1. trigonal S1 Se7 Ta1 W3 (P3m1): rev-vdW-DF2 enthalpy of formation -0.65 eV/atom